DD-RSH-CAM gives Ge on Be's site in wurtzite BeO (space group P63mc) a r_min(Ge–O), charge state q = +2 of 1.73 angstrom, an off-center displacement of Ge (charge state +2) of 0.03 angstrom, a r_min(Ge–O), charge state q = 0 of 1.96 angstrom, an off-center displacement of Ge (charge state 0) of 0.07 angstrom, a r_min(Ge–O), charge state q = -1 of 2.00 angstrom and an off-center displacement of Ge (charge state -1) of 0.28 angstrom.
DFT-r2SCAN gives substitutional germanium on the zirconium site (Ge_Zr) in HfZrO₄ (HZO) (space group P-1, #2) (alloy with ordered site occupancies) a r_min(Ge–O), charge state q = -2 of 1.99 angstrom and an off-center displacement of Ge (charge state -2) of 0.24 angstrom.
DD-RSH-CAM predicts that substitutional germanium on the hafnium site (Ge_Hf) in HfSiO₄ (hafnium silicate) (space group I4₁/amd, #141) has a r_min(Ge–O), charge state q = +2 of 1.85 angstrom, an off-center displacement of Ge (charge state +2) of 0.50 angstrom, a r_min(Ge–O), charge state q = 0 of 1.91 angstrom, an off-center displacement of Ge (charge state 0) of 0.35 angstrom, a r_min(Ge–O), charge state q = -2 of 2.23 angstrom and an off-center displacement of Ge (charge state -2) of 0.01 angstrom.
DFT-HSE06 predicts that Ge on Pb's site in tetragonal PbTiO3 (space group P4mm) has a r_min(Ge–O), charge state q = +2 of 1.78 angstrom, an off-center displacement of Ge (charge state +2) of 1.36 angstrom, a r_min(Ge–O), charge state q = 0 of 2.09 angstrom and an off-center displacement of Ge (charge state 0) of 0.47 angstrom.